Simulation summary

Compound; Space group; Case; Method; Volume [Å³ per atom]
UNi₂B₂C; No. 139; -; CHGNet 0.3.0 (machine-learned potential); 11
AuRh7; Fm-3m; -; r2SCAN+rVV10; 14
intermetallic Ni₃Ga; No. 139; -; PBEsol; 11
GeSi₅; No. 156; ε_[11-20] = -1.2%, uniaxial; r²SCAN; 20
yttrium cobalt silicide Y₃Co₂Si₃; No. 12; -; r²SCAN; 19
intermetallic CuZnGa₂; No. 63; -; PBEsol; 15
thulium silver selenide TmAgSe₂; No. 113; -; r²SCAN; 24
intermetallic HfPd; No. 51; -; PBEsol; 18